MoS$_8$WZr$_2$ in P3m1, uniaxially strained by -0.75% along [1$\bar{1}$00] by PBE+D3(BJ) → lattice constant a 3.318 Å, lattice constant c 24.14 Å, density 5.159 g/cm³, mean distance to the nearest neighbour 2.479 Å, shortest distance from S to its first shell of neighbours 2.436 Å, longest distance from S to its first shell of neighbours 2.527 Å